Computed values

| Crystal | Case | Functional | Remark | Result |
|---|---|---|---|---|
| 4H-silicon carbide | point defect P<sub>i</sub>, 4H structure, charge state +3, electron-phonon scattering not included, defect density 1e20 cm^-3 | HSE06 (partly with r²SCAN force constants) + T-matrix and Boltzmann transport | the same calculation in r2SCAN missed its lab check on dopants that give free carriers; the defect's scattering is probably a little low; from a small supercell, whose images affect the defect strongly | average inverse phonon lifetime due to defects at 2 THz 0.15 ns⁻¹; average inverse phonon lifetime due to defects at 3 THz 0.81 ns⁻¹; average inverse phonon lifetime due to defects at 4 THz 2.9 ns⁻¹; average inverse phonon lifetime due to defects at 6 THz 25 ns⁻¹; average inverse phonon lifetime due to defects at 8 THz 180 ns⁻¹; average inverse phonon lifetime due to defects at 12 THz 150 ns⁻¹ |
| beta-gallium oxide | point defect Ni<sub>Ga</sub>, octahedral Ga site, charge -1, 2 unpaired electrons, no free-carrier scattering, 1e20 defects/cm³ | r²SCAN + T-matrix and Boltzmann transport | this method missed its lab check on dopants that give free carriers; the defect's scattering is probably a little low; leaves out scattering by the defect's spin or reorientation; the longest shear waves are probably too slow | average inverse phonon lifetime due to defects at 1 THz 0.050 ns⁻¹ |
| zinc-blende Ge<sub>0.5</sub>Si<sub>0.5</sub> | point defect Li<sub>i</sub>, modeled as ordered, q = +1 defects at 1E20/cm³, no phonon scattering by electrons or holes | r²SCAN + T-matrix and Boltzmann transport | this method missed its lab check on dopants that give free carriers; the real, disordered material conducts heat much less well | average inverse phonon lifetime due to defects at 0.5 THz 0.00078 ns⁻¹; average inverse phonon lifetime due to defects at 1 THz 0.014 ns⁻¹; average inverse phonon lifetime due to defects at 1.5 THz 0.087 ns⁻¹; average inverse phonon lifetime due to defects at 2 THz 0.40 ns⁻¹; average inverse phonon lifetime due to defects at 3 THz 10 ns⁻¹; average inverse phonon lifetime due to defects at 4 THz 23 ns⁻¹ |
| cubic diamond (carbon) | point defect Cd<sub>C</sub>, -2 charge state, 1 × 10²⁰ defects per cm³, excluding phonon scattering by free carriers | PBEsol (partly with r²SCAN force constants) + T-matrix and Boltzmann transport | the same calculation in r2SCAN missed its lab check on dopants that give free carriers; from a small supercell, whose images affect the defect strongly | average inverse phonon lifetime due to defects at 4 THz 12 ns⁻¹; average inverse phonon lifetime due to defects at 6 THz 1200 ns⁻¹; average inverse phonon lifetime due to defects at 8 THz 87 ns⁻¹; average inverse phonon lifetime due to defects at 12 THz 61 ns⁻¹; average inverse phonon lifetime due to defects at 16 THz 130 ns⁻¹; average inverse phonon lifetime due to defects at 24 THz 120 ns⁻¹ |